Calculated properties

formula & system & theory & result \\
\hline
gas-phase reaction Ti(NH$_2$)$_2$Cl$_2$ + NH$_3$ → Ti(NH$_2$)$_3$Cl + HCl & - & ωB97X-D3(BJ) & Ti–Cl bond distance (reacting bond, first reactant) 2.21 Å; MBO of the reacting Ti–Cl bond in reactant 1 1.05; Hirshfeld charge q_Ti in reactant 1 0.51 e; reacting H-N bond distance in reactant 2 1.01 Å; MBO of the reacting H–N bond in reactant 2 1.00 \\
an intermediate of the gas-phase insertion TiCl4 + GeH2 → Ti(GeH2Cl)Cl3 & singlet, with both the old and the new bonds, off the path & ωB97X-D3(BJ) & interatomic distance R(Ti-Cl) for the bond cleaved during the reaction 2.48 Å; MBO of the Ti–Cl bond that breaks in the reaction 0.57; r(Ti–Ge) for the bond made in the reaction 2.72 Å; Mayer bond order of the Ti–Ge bond formed in the reaction 0.54; r(Ge–Cl) for the bond made in the reaction 2.32 Å; Mayer bond order of the Ge–Cl bond formed in the reaction 0.66 \\
reactant complex of the gas-phase ligand exchange Ti(N(CH3)2)2Cl2 + SiH3N(CH3)2 → Ti(N(CH3)2)3Cl + SiH3Cl & multiplicity: singlet & ωB97X-D3(BJ) & interatomic distance R(Ti-Cl) for the bond cleaved during the reaction 2.31 Å; MBO of the Ti–Cl bond that breaks in the reaction 0.93; interatomic distance R(Si-N) for the bond cleaved during the reaction 1.78 Å; MBO of the Si–N bond that breaks in the reaction 0.88; r(Ti–N) for the bond made in the reaction 2.44 Å; Mayer bond order of the Ti–N bond formed in the reaction 0.25 \\
homogeneous gas reaction Ti(CH$_3$)Cl$_3$ + SiF$_2$ → Ti(SiClF$_2$)(CH$_3$)Cl$_2$ (bond insertion) & - & ωB97X-D3(BJ) & Ti–Cl bond distance (reacting bond, first reactant) 2.17 Å; MBO of the reacting Ti–Cl bond in reactant 1 1.15; Hirshfeld charge q_Ti in reactant 1 0.45 e \\
gaseous TiCl3(hmds)⁻ & doublet, anion of: (bis(trimethylsilyl)amido)trichlorotitanium & ωB97X-D3(BJ) & Ti–Cl interatomic distance (central atom to ligand) 2.313 Å; d(Ti–N) 1.945 Å; smallest Cl–Ti–Cl bond angle 103 deg; largest angle subtended at Ti by two Cl atoms 120 deg; minimum Cl-Ti-N angle 104 deg; ∠(Cl–Ti–N)_max 118 deg \\